Computed values

crystal & symmetry & system & theory & remark & result \\
\hline
CoFeVGe & P4mm, no. 99 & - & LDA & - & average DOS within approximately ±0.2 eV of the Fermi level 1.193 states/eV per atom; average electron speed at the Fermi level 1.794 10⁵ m/s; spin polarization P close to the Fermi level 19.86 %; maximum atom-resolved spin moment 0.595 μB \\
Pd8CuNiIn6 & I4/mmm & - & SevenNet-l3i5 (machine-learned potential) & - & volume 17.0 Å3/atom \\
Ni$_8$Ru & I4/mmm, no. 139 & - & PBEsol & - & average DOS within approximately ±0.2 eV of the Fermi level 1.446 states/eV per atom; spin polarization P close to the Fermi level -34.46 %; maximum atom-resolved spin moment 1.004 μB \\
CmO$_2$ & Fm$\bar{3}$m, no. 225 & ε$_{biax}$ = -1% in the (111) plane & PBEsol & - & magnetic moment per atom 2.00 Bohr magnetons per atom \\
Sn$_2$NiCu$_4$Ag & Pmm2, no. 25 & - & MACE-MPA-0 (machine-learned potential) & without LO-TO splitting & highest phonon wavenumber at q = 0 (without LO–TO splitting) 194 cm⁻¹ \\
TiTaRe2Mo2 & Imm2 & - & PBEsol & - & volume 16.3 Å3/atom \\
Si$_5$C & P2/m, no. 10 & - & LDA & - & average DOS within approximately ±0.4 eV of the Fermi level 0.113 states/eV per atom \\
TiMo2SSe5 & P3m1 & - & rev-vdW-DF2 & doubtful & average DOS within approximately ±0.2 eV of the Fermi level 0.482 states/eV per atom \\
Li$_8$Se$_3$SO$_{16}$ & P2, no. 3 & - & mBJ & doubtful & hole conductivity effective mass (directional harmonic mean) 8.683 m0 \\
MoPb$_3$O$_6$ & C2/m, no. 12 & ε$_{biax}$ = -1% in the (001) plane & HSE12s & - & energy at which optical absorption first reaches 10 per micrometre 3.114 eV; reflectance at 589 nm 22.75 %; real part of the complex refractive index at 589 nm 2.824; absorption index k at 589 nm 0.000; real part of the complex refractive index at 193 nm 2.038; absorption index k at 193 nm 1.464 \\
AgNa$_2$AsS$_4$ & I$\bar{4}$, no. 82 & - & r²SCAN & - & hole conductivity effective mass (directional harmonic mean) 1.247 m0 \\
BiSb$_3$S$_3$ & R$\bar{3}$m, no. 166 & - & r²SCAN+D3(BJ) & - & volume 27.0 Å3/atom \\
Ni$_2$TaZn & P4/mmm, no. 123 & - & PBEsol & - & volume 12.7 Å3/atom \\
IrSb & P6$_3$mc, no. 186 & - & RPA@r²SCAN & - & energy relative to the P63/mmc phase 553.9 meV/atom \\
GaCuMgTe$_3$ & Cm, no. 8 & lattice fixed to that of MgCuInTe$_3$ & PET-OMat-S+D3(BJ) (machine-learned potential) & - & shear modulus (VRH average) 17.95 GPa; Hill-averaged Young's modulus 45.93 GPa; Poisson's ratio (Voigt–Reuss–Hill average) 0.279; polycrystalline longitudinal sound velocity 3.477 km/s; polycrystalline shear wave velocity 1.924 km/s; Debye temperature derived from elastic moduli 203.5 K \\
BaSiH$_6$ & Fm$\bar{3}$m, no. 225 & - & HSE06+BSE & - & E$_b$ (lowest direct exciton) 1.274 eV; BSE refractive index at 589 nm 1.966 \\
GaInK$_2$Te$_4$ & C2, no. 5 & - & PBEsol & - & hole conductivity effective mass (directional harmonic mean) 0.515 m0 \\
Kr & P6$_3$/mmc, no. 194 & - & rev-vdW-DF2 & doubtful: two programs disagree under rev-vdW-DF2 & volume 45.5 Å3/atom \\
ZnCu$_2$PdY$_4$ & R$\bar{3}$m, no. 166 & - & MACE-MPA-0 (machine-learned potential) & - & bulk modulus K 69 GPa \\
Mn$_2$CuSrF$_8$ & Cmmm, no. 65 & - & PBEsol & - & volume 13.8 Å3/atom \\
ScSb3Se4Te2 & Cm & -3% uniaxial strain along [010] & GW (G₀W₀@r²SCAN) & - & calculated minimum direct band gap 1.238 eV \\
ZrHfSeO$_5$ & Pm, no. 6 & - & HSE06+D3 & doubtful: the differences between the cells may be largely numerical noise or rounding & electron band mass 0.58 m0 \\
VMo$_3$S$_7$Te & Pm, no. 6 & - & HSE06+D3(BJ) & doubtful: it includes the strain energy of another functional's geometry & formation energy -0.93 eV atom⁻¹ \\
Ni3AuSn2Sb & Cm & +1% biaxial strain in the (001) plane & PBEsol & - & average DOS within approximately ±0.2 eV of the Fermi level 0.473 states/eV per atom; elastic strain energy 1.677 meV/atom; mean biaxial stress (tension positive) 1.614 GPa \\